Computed values

Formula; Symmetry; Functional; Excess enthalpy over a mechanical mixture of Pmm2 Cd₃HgS₂Se₂ and Pmm2 Mg₃HgS₂Se₂ [meV/atom]
ordered Mg₀.₅Cd₀.₂₅Hg₀.₂₅S₀.₅Se₀.₅; Pmm2, #25; mBEEF; 1.453
ordered Mg₀.₂₅Cd₀.₅Hg₀.₂₅S₀.₅Se₀.₅; Pm, #6; mBEEF; 2.041